According to DFT (LDA), NiPt (10-10) in No. 166 (5.4 Å thick film) has a nearest-neighbor distance averaged over all atoms of 2.473 angstrom, a z_max − z_min of the slab's atomic positions of 4.539 angstrom and a shortest interatomic distance of 2.403 angstrom.
According to DFT-PBEsol, the (001) surface of K2NiF4-type Ba2RuO4 in I4/mmm (13.3 Å film) has a nearest-neighbor distance averaged over all atoms of 2.201 angstrom, a z_max − z_min of the slab's atomic positions of 10.75 angstrom and a shortest interatomic distance of 1.967 angstrom.
According to DFT-PBE, a film, in (10-10) orientation, of NaHg2 (≈14 Å thick, Hg → In substitution at the outermost Hg sites) has a nearest-neighbor distance averaged over all atoms of 3.101 angstrom, a distance between the outermost atomic planes of 12.17 angstrom and a distance from a substituted site to the nearest host atom in the film of 2.976 angstrom.
At the DFT-PBE level, ZnSnN2 (11-20) in No. 160 (6.8 Å thick film) shows a nearest-neighbor distance averaged over all atoms of 1.996 angstrom, a z_max − z_min of the slab's atomic positions of 5.296 angstrom and a shortest interatomic distance of 1.938 angstrom.